Calculated properties

hydroxylated monoclinic HfO₂(-111) bearing 2.3 μ1-OH, 2.3 bridging OH and 2.3 H₂O per nm², etch step *Hf + *OH + HF(g) + NH3(g) → *Hf-F + H2O(g) + NH3(g) (HF turning OH into H2O, with NH3 as the proton's relay), lateral cell area of 1.31 nm² by r2SCAN+rVV10 (remark: the saddle covers only a later part of the step) → interatomic Hf-F distance in the activated complex (bond made by the reaction) 2.03 Å, interatomic N-H distance in the activated complex (bond made by the reaction) 1.04 Å, interatomic O-H distance in the activated complex (bond made by the reaction) 1.18 Å, interatomic F-H distance in the activated complex (bond cleaved by the reaction) 1.68 Å, interatomic N-H distance in the activated complex (bond cleaved by the reaction) 1.33 Å, interatomic O-Hf distance in the activated complex (bond cleaved by the reaction) 2.22 Å